Ge(100)-(2×1) bearing one H and one SH per dimer, with the SH groups lined up along one side of the row, etch step (*Ge)2(*GeH)Ge(SH) + HBr(g) → (*Ge)2GeBr(SH) + *GeH2 (HBr breaking the Ge-Ge dimer bond), initial-state site: d(Ge–S) = 2.26 Å, d(Ge–Ge) = 2.45, 2.46, 2.50 Å, cell area 1.28 nm² by r2SCAN+rVV10 => Ge-Br distance of the newly formed bond in the product 2.41 angstrom, Ge-H distance of the newly formed bond in the product 1.53 angstrom